Computed values

hybrid DFT (HSE06) gives Be4SiN4 [Pnnm] a calculated bandgap energy of 5.9 eV.